First-principles data

monoclinic ZrO₂ [P2₁/c], nitrogen-titanium pair (N_O–Ti_Zr), charge 0, spin 1/2, on the O site with 3 Zr at a mean 2.09 Å, about C1 symmetry, nucleus: O with 3 Zr at 2.05 to 2.16 Å, 2.83 Å from the atom with the most spin / DFT-HSE06 (remark: this charge is never the stable one) / ¹⁷O isotropic hyperfine coupling constant -5.12 MHz / ¹⁷O dipolar hyperfine coupling T (A∥ = a_iso + 2T) -3.76 MHz / electric quadrupole interaction constant eQV_zz/h of O-17 -0.59 MHz / asymmetry parameter η 0.88 / net spin within the atom's Voronoi cell 0.022 electrons / integrated s spin density inside the atomic PAW sphere 0.001 electrons
reaction Ru(cymene)(tmm)* → Ru(cymene)* + tmm* on Ru(0001) precovered with 3.8 NH per nm², 1.59 nm² cell, cymene: p-cymene, tmm: trimethylenemethane / harmonic transition-state theory on rev-vdW-DF2 (remark: this method missed its lab check on clean surfaces' barriers; the path may rise further; only an estimate, as no saddle converged; may be too fast, as any rise to the separated fragments isn't counted) / log10 of the forward rate coefficient in s⁻¹ at 200 °C -0.9 / log10 of the forward rate coefficient in s⁻¹ at 300 °C 1.6 / log10 of the forward rate coefficient in s⁻¹ at 400 °C 3.3 / log₁₀ of the reaction probability per gas-surface collision at 300 °C, without blocking by the layer -8.4